DFT results

1. RbK2LiGe3Si (Pmn21): r²SCAN ρ_calc 2.81 g/cm3, decomposition energy (negative if stable) 27 meV/atom, E_coh per atom 2.80 eV atom⁻¹
2. CO2 (C2): optB86b-vdW ρ_calc 2.41 g/cm3, decomposition energy (negative if stable) 249 meV/atom [experimental value: CO2 (dry ice, Pa-3): density 1560 kg/m³]
3. AgGa4P3Se2 (C2): r2SCAN+rVV10 ρ_calc 4.88 g/cm3, decomposition energy (negative if stable) 46 meV/atom, E_coh per atom 3.60 eV atom⁻¹
4. Mn(NH2)2 (#137): r2SCAN+rVV10 incompressibility 28 GPa
5. (100) BeB9O13(OH)3 surface (#1): r²SCAN E_surf 0.5 J m⁻²
6. Ni3Mo8N12 (#162): r²SCAN maximum zone-center phonon frequency without the nonanalytic correction 708 cm-1
7. Rb2ScSbSe4 (#166): vdW-DF3-opt2 ρ_calc 4.73 g/cm3, decomposition energy (negative if stable) 11 meV/atom
8. Ta2MoO7 (#14): r2SCAN+U+rVV10 formation energy from the elements -2.8 eV atom⁻¹